| Compound | Case | Theory | Bader partial charge on the reacting Cu atom in the transition-state structure [e] | Bader partial charge on the reacting Ru atom in the transition-state structure [e] | Bader partial charge on the reacting C atom in the transition-state structure [e] |
|---|---|---|---|---|---|
| bare Cu(111) surface | reaction Ru(chd)(CO)3 → Ru(chd)(CO)2* + CO* (Ru(chd)(CO)3 = tricarbonyl(1,3-cyclohexadiene)ruthenium) at a full inhibitor layer of butanethiol (bound by BuSH → C4H9S* + ½ H2; 6.1 per nm²), less one molecule per cell,, 1.48 nm² cell | r²SCAN+rVV10 | 0.13 | 0.66 | 0.67 |